Task: estimate the DFT (PBEsol) result for PdPt3As8 [R-3].
Answer: formation energy -0.50 eV/atom

Q: What does DFT (PBEsol) give for MgTi2Mo [P4/mmm]?
A: The volume is 17.3 Å³/atom.